Calculated properties

Within MACE-MPA-0 (machine-learned potential), a neutral aluminum vacancy (V<sub>Al</sub>) in Ba<sub>2</sub>PdCuAl<sub>6</sub> (R-3m) (40 atoms per supercell, pure elements as reference) is found to have a formation enthalpy of 0.8 eV.
Within PET-OMat-S (machine-learned potential), selenium on the phosphorus site (Se<sub>P</sub>) in Cs<sub>3</sub>BP<sub>2</sub> (C2/c) (1 out of 8) is found to have a ΔE<sub>sub</sub> of -0.5 eV.
A neutral Cr vacancy in Ba2CaCr2O6 (I4/mmm) (44-atom cell) was studied in HISS, where its calculated E<sub>LUMO</sub> − E<sub>HOMO</sub> equals 1.704 eV, its total magnetization of the cell equals 18 Bohr magnetons and its maximum site-projected spin moment equals 2.526 Bohr magnetons.
Palladium on the gold site (Pd<sub>Au</sub>) in La<sub>2</sub>AuIn<sub>8</sub> (P4/mmm) (1 out of 4) was studied in HSE06, where its ΔE<sub>sub</sub> equals -1.2 eV.